First-principles data

When an In atom (bonded to 5 O at 2.04 to 2.40 Å; 6.6 Å into the amorphous InGaZn4O7 from the interface) in a stack of bilayer of a-Al2O3 on top of a-InGaZn4O7 is calculated with PBEsol ΔSCF on HSE06 geometries (remark: atoms' shifts narrowly missed their lab check; one small model of the interface), the In 3d core-electron binding energy shift (ΔCEBE), with the a-InGaZn4O7 interior average set to zero is 0.06 eV, the In 3d binding-energy shift in the initial-state approximation, referenced to the mean line inside the amorphous InGaZn4O7 layer is 0.07 eV and the final-state (relaxation) component of the In 3d chemical shift referenced to the mean peak position inside the amorphous InGaZn4O7 is -0.01 eV.

We ran PBEsol on HSE06 geometries on a native Si interstitial (Si_i) in zinc-blende GeSi (an ordered alloy, charge -1, spin 1/2, about C1 symmetry, nucleus: Si with 4 Ge at 2.38 to 2.40 Å, 5.17 Å from the atom with the most spin, the higher in isotropic coupling's size of 2 such) (remark: the state is in doubt; probably depends on the cell's size; the isotropic part lacks core polarization) and found that its isotropic HFCC of ²⁹Si is -42.9 MHz and its silicon-29 dipolar hyperfine coupling constant (A∥ − A_iso)/2 is -0.49 MHz.

We ran CCSD(T)//ωB97X-D3(BJ) on the gas-phase ion-pair formation e⁻ + AlH(OH)2 → AlH(OH)⁺ + OH⁻ + e⁻ (remark: not checked against measurements) and found that its thermochemical reaction threshold ΔE(0 K) is 10.86 eV.

We ran optB88-vdW//r²SCAN+rVV10 on a full inhibitor layer of 3-hexyne (bound by hexyne → C6H9* + ½ H2) on clean Cu(111) (grafting density 2.7 molecules/nm², 1.48 nm² simulation cell) (remark: r2SCAN+rVV10 missed its lab check on layers' densities and losses) and found that its mean per-molecule reaction energy (ΔE) is -0.38 eV and its reaction energy for reinstating the most weakly bound molecule in the layer is -0.16 eV.